{"compound": "ScAs3Se6", "space_group": "R3m", "method": "r2SCAN0", "computed energy gap [eV]": 1.78}
{"compound": "sudovikovite (platinum diselenide)", "system": "[11-20] axis strained uniaxially by +1.5%", "method": "rVV10", "DOS near E_F (about ±0.2 eV) [states/eV per atom]": 0.274, "mean carrier speed at the Fermi energy [10⁵ m/s]": 3.980, "energy difference ΔE with respect to the unstrained lattice [meV/atom]": 1.738, "σ_uniaxial (tensile > 0) [GPa]": 1.692}
{"compound": "Ti-Cu compound Ti3Cu4", "space_group": "I4/mmm", "system": "[001] axis strained uniaxially by -1%", "method": "MACE-MPA-0 (machine-learned potential)", "remark": "without LO-TO splitting", "ω_max(Γ) [cm-1]": 287}
{"compound": "SrCaLa2Rh", "space_group": "P4/mmm", "method": "PBEsol", "lowest optical-branch frequency at the BZ center (negative for an imaginary mode) [cm-1]": 47.94}
{"compound": "Sr3GeO5", "space_group": "P-43m", "method": "r2SCAN+D3(BJ)-ATM", "computed energy gap [eV]": 2.90}
{"compound": "K3La3S3Te2Se", "space_group": "Cm", "method": "PBEsol", "remark": "without LO-TO splitting", "ω_max(Γ) [cm-1]": 214}
{"compound": "Sc2GeS", "space_group": "R-3m", "method": "PBEsol", "C13 [GPa]": 68.09, "C33 [GPa]": 147.9, "C44 [GPa]": 77.93, "orientationally averaged unscreened plasma frequency [eV]": 2.983, "basal-plane Drude plasma energy ħω_p [eV]": 3.225, "c-axis unscreened plasma energy [eV]": 2.428}
{"compound": "rhodium palladium platinum oxide (Rh3Pd2PtO6)", "space_group": "C2/m", "method": "MACE-MPA-0 (machine-learned potential)", "incompressibility [GPa]": 130}
{"compound": "La-In-Ga compound La3In2Ga", "space_group": "P-3m1", "method": "mBEEF", "average volume per atom [Å³/atom]": 28.9}
{"compound": "Zr-Ag-In compound Zr4Ag3In", "space_group": "P4/mmm", "method": "PBEsol", "enthalpy of formation [eV atom⁻¹]": -0.16}
{"compound": "molybdenum germanide (MoGe)", "space_group": "P4/nmm", "method": "LDA", "average volume per atom [Å³/atom]": 14.6}
{"compound": "strontium palladium platinum antimonide (Sr2PdPtSb2)", "space_group": "Pc", "system": "lattice parameters set to Sr2PdPtAs2 values", "method": "MACE-MPA-0 (machine-learned potential)", "remark": "without LO-TO splitting", "ω_max(Γ) [cm-1]": 246}
{"compound": "InGa4PSb4", "space_group": "I-4", "method": "optB86b-vdW", "average volume per atom [Å³/atom]": 28.3}
{"compound": "BaNiGa", "space_group": "P63/mmc", "method": "HSE06", "computed energy gap [eV]": 0.00}
{"compound": "LaNi4Ga", "space_group": "Cmmm", "method": "PBEsol", "DOS near E_F (about ±0.2 eV) [states/eV per atom]": 0.464, "Hill-averaged shear modulus G_H [GPa]": 61.75, "isotropic Young's modulus in the Voigt–Reuss–Hill (VRH) scheme [GPa]": 162.1, "orientationally averaged unscreened plasma frequency [eV]": 3.198, "orientation-averaged ρλ product [10⁻¹⁶ Ω m²]": 21.02, "Poisson's ratio from the Hill-averaged bulk and shear moduli": 0.312}
{"compound": "barium lead fluoride (BaPb3F8)", "space_group": "Pm-3m", "method": "SCAN", "remark": "doubtful: it includes the strain energy of another functional's geometry", "enthalpy of formation [eV atom⁻¹]": -2.98}
{"compound": "V-Ir-Zn compound VIr2Zn", "space_group": "P4/mmm", "system": "+2% (001) biaxial strain, out-of-plane dimension fixed", "method": "HSE06", "DOS near E_F (about ±0.2 eV) [states/eV per atom]": 0.424, "mean carrier speed at the Fermi energy [10⁵ m/s]": 6.254, "energy difference ΔE with respect to the unstrained lattice [meV/atom]": 18.22, "half-trace of the in-plane stress tensor (compression negative) [GPa]": 10.24}
{"compound": "LuAlSi2O7", "space_group": "C2", "method": "MACE-MPA-0 (machine-learned potential)", "shear sound speed (polycrystalline) [km s⁻¹]": 3.838, "Θ_D (elastic) [K]": 573.1}
{"compound": "La2PdZnAs2O2", "space_group": "P-4m2", "method": "rev-vdW-DF2", "DOS near E_F (about ±0.2 eV) [states/eV per atom]": 0.449}
{"compound": "CdIn2GeO6", "space_group": "R3", "method": "HSE06", "computed energy gap [eV]": 2.71}
{"compound": "vanadium thallium fluoride (VTl2F4)", "space_group": "I4/mmm", "system": "+2.4% (001) biaxial strain, out-of-plane dimension fixed", "method": "LDA", "computed energy gap [eV]": 0.00}
{"compound": "ScNbO4 (scandium niobate)", "space_group": "Pnc2", "method": "r2SCAN", "ρ [g/cm^3]": 4.783, "avg. NN distance r_NN [angstrom]": 1.938, "unit cell dimension a [angstrom]": 5.104, "b [angstrom]": 4.813, "length of lattice vector c [angstrom]": 5.705, "average nearest-neighbor distance at the 6-coordinate Sc site [angstrom]": 2.114}
{"compound": "Cu3VS3Se", "space_group": "R3m", "system": "+1.5% uniaxial strain along [11-20]", "method": "r2SCAN", "computed energy gap [eV]": 1.09}
{"compound": "Zr-Ru-Ga compound ZrRuGa", "space_group": "Imma", "method": "PET-OMat-S (machine-learned potential)", "lowest optical-branch frequency at the BZ center (negative for an imaginary mode) [cm-1]": -80.00}